LiLa2O3H [Immm], Zr substituting for La, 5.56% Zr; PBEsol; calculated largest eigenvalue gap in the neighborhood of the Fermi level 1.699 eV; calculated electronic gap between occupied and empty levels 0.000 eV